Computed values

IrPTe [P213] was studied in r2SCAN with spin–orbit coupling, where its r2SCAN Eg w/ SOC equals 1.03 eV.
Within r²SCAN, Ba2SrBiO5 [Cmc21] (remark: metallic, and in good metals electrons carry most of the heat) is found to have a Pugh's ratio B/G of 2.33, a speed of sound (longitudinal) of 4.11 km s⁻¹, a transverse speed of sound of 2.15 km s⁻¹, an average sound speed v_avg of 2.40 km s⁻¹, a Debye temperature of 272 K and a lower limit of lattice thermal conductivity of 0.67 W/(m K).
Ba2Rh3AgSn4 [P-4m2] was studied in r²SCAN, where its CIELAB lightness L* equals 78, its color coordinate a* equals 3, its b* equals 12 and its chroma in the CIE L*a*b* colour space equals 12.
Within HSE, Cs2V4O9 [I-42d] is found to have a calculated band gap of 3.79 eV.